First-principles data

* MoW2Te6, sheet: GGA-PBEsol unit-cell edge length a 6.054 Å, average nearest-neighbor distance ⟨d$_{NN}$⟩ 2.708 Å, thickness d from the bottommost to the topmost atom 3.620 Å
* monoclinic GaCo$_2$LiO$_4$ [C2/m], +3% biaxial strain in the (001) plane: GGA-PBEsol unit-cell edge length a 11.33 Å, unit cell dimension b 2.911 Å, cell parameter along the c axis 4.957 Å, ρ$_{calc}$ 5.524 g cm⁻³, average nearest-neighbor distance ⟨d$_{NN}$⟩ 1.958 Å, distance from lithium to the closest atom in its first coordination shell 2.111 Å
* orthorhombic ordered Sn$_{0.5}$Ge$_{0.125}$Si$_{0.375}$ [Pmm2]: r²SCAN unit-cell edge length a 4.242 Å, unit cell dimension b 4.278 Å, cell parameter along the c axis 12.10 Å, ρ$_{calc}$ 4.777 g cm⁻³, average nearest-neighbor distance ⟨d$_{NN}$⟩ 2.571 Å, distance from tin to the closest atom in its first coordination shell 2.600 Å
* hexagonal MoCrCN [P$\bar{6}$m2]: GGA-PBEsol unit-cell edge length a 2.767 Å, cell parameter along the c axis 10.84 Å, ρ$_{calc}$ 8.040 g cm⁻³, average nearest-neighbor distance ⟨d$_{NN}$⟩ 2.057 Å, distance from carbon to the closest atom in its first coordination shell 2.030 Å, longest C–neighbour distance in the first coordination sphere 2.158 Å
* orthorhombic In$_2$Sc$_2$YN$_5$ [Imm2]: LDA unit-cell edge length a 3.244 Å, unit cell dimension b 4.615 Å, cell parameter along the c axis 16.11 Å, ρ$_{calc}$ 6.586 g cm⁻³, average nearest-neighbor distance ⟨d$_{NN}$⟩ 2.254 Å
* trigonal Ga$_2$In$_2$N$_3$As [P3m1], at 2 GPa: r2SCAN+D3(BJ) unit-cell edge length a 3.201 Å, cell parameter along the c axis 14.11 Å, ρ$_{calc}$ 6.444 g cm⁻³, average nearest-neighbor distance ⟨d$_{NN}$⟩ 2.068 Å, distance from nitrogen to the closest atom in its first coordination shell 1.936 Å, longest N–neighbour distance in the first coordination sphere 2.160 Å
* tetragonal ordered MgS$_{0.5}$Te$_{0.5}$ [P4/mmm], at 4 GPa: r²SCAN unit-cell edge length a 3.906 Å, cell parameter along the c axis 5.482 Å, ρ$_{calc}$ 4.136 g cm⁻³, average nearest-neighbor distance ⟨d$_{NN}$⟩ 2.741 Å, distance from tellurium to the closest atom in its first coordination shell 2.741 Å, longest Te–neighbour distance in the first coordination sphere 2.762 Å
* trigonal AlGa$_5$As$_6$ [P3m1], +1.6% uniaxial strain along [1-100]: GGA-PBE unit-cell edge length a 4.120 Å, cell parameter along the c axis 19.89 Å, ρ$_{calc}$ 4.734 g cm⁻³, average nearest-neighbor distance ⟨d$_{NN}$⟩ 2.494 Å, distance from aluminum to the closest atom in its first coordination shell 2.483 Å, longest Al–neighbour distance in the first coordination sphere 2.506 Å
* rhombohedral InCdScO$_4$ [R3m], at 2.5 GPa: GGA-PBEsol unit-cell edge length a 3.437 Å, cell parameter along the c axis 27.69 Å, ρ$_{calc}$ 5.912 g cm⁻³, average nearest-neighbor distance ⟨d$_{NN}$⟩ 2.097 Å, distance from cadmium to the closest atom in its first coordination shell 2.155 Å, longest Cd–neighbour distance in the first coordination sphere 2.172 Å
* monoclinic CrCuO$_2$F$_2$ [P2$_1$/m]: PBE+U unit-cell edge length a 6.320 Å, unit cell dimension b 3.730 Å, cell parameter along the c axis 6.588 Å, lattice angle β of the conventional cell 112.2 deg
* In$_2$AlGaO$_6$ [R3], +1.2% biaxial strain parallel to (0001): GGA-PBE unit-cell edge length a 5.354 Å, cell parameter along the c axis 13.81 Å, ρ$_{calc}$ 6.139 g cm⁻³, average nearest-neighbor distance ⟨d$_{NN}$⟩ 2.008 Å, distance from indium to the closest atom in its first coordination shell 2.117 Å, longest In–neighbour distance in the first coordination sphere 2.327 Å
* monoclinic AlGaNP [Cm], -2% biaxial strain in the (010) plane: GGA-PBEsol unit-cell edge length a 12.55 Å, unit cell dimension b 3.535 Å, cell parameter along the c axis 5.918 Å, ρ$_{calc}$ 4.037 g cm⁻³, average nearest-neighbor distance ⟨d$_{NN}$⟩ 2.037 Å, distance from gallium to the closest atom in its first coordination shell 1.967 Å